Calculated properties

- Cd4HgS4Se (R3m, rhombohedral), (11-20) facet, 4.2 Å film: GGA-PBEsol ionization potential 5.8 eV
- Li2IrSi3 (P63/mmc, hexagonal), (10-10) facet, 4.3 Å film: HSE12 (remark: doubtful) density of states within about 0.2 eV of the Fermi energy 0.171 states/eV per atom
- Sr4Mg5La (P4/mmm, tetragonal), (101) facet, 12.0 Å film: rMS-RPBEl density of states within about 0.2 eV of the Fermi energy 1.037 states/eV per atom
- Au4Cu3In (C2/m, monoclinic), neutral Cu-on-Au antisite defect (Cu_{Au}), 32-atom cell: LDA density of states within about 0.4 eV of the Fermi energy 0.301 states/eV per atom
- TaMo2S6 (Cm): r²SCAN+D3(BJ) formation enthalpy -1.1 eV per atom
- elpasolite K2NaCuF6, substitutional Au impurity at the Cu site (Au_{Cu}), 1 in 4: MACE-MPA-0 (machine-learned potential) substitution energy 2.2 eV
- Li2IrI3Br3 (P1): vdW-DF2 formation enthalpy -1.1 eV per atom
- Cd2Hg2ZnS5 (Cm): GGA-PBEsol transverse acoustic velocity v_T in polycrystalline form 1.795 km/s, θ_D^el 209.5 K